First-principles data

crystal	system	functional	remark	initial-state contribution to the In 1s binding energy shift from the average over In atoms in the defect-free film [eV]	defect-induced initial-state shift in the In 1s binding energy of the same atom [eV]
InGaZnO₄ (amorphous)	In atom (bonded to 5 O; 2.56 Å from the defect) at interstitial H (charge -1; as H on metal; nearest metals Zn at 1.7 Å, Zn at 1.7 Å, In at 2.6 Å, Ga at 3.3 Å and Zn at 3.3 Å)	r2SCAN	not checked against measurements; a learned potential made the glass; usually not the lowest form at this charge; without the cell's charged background, about 0.2 eV higher per unit of positive charge; with the core hole its sign may differ	0.35	-0.04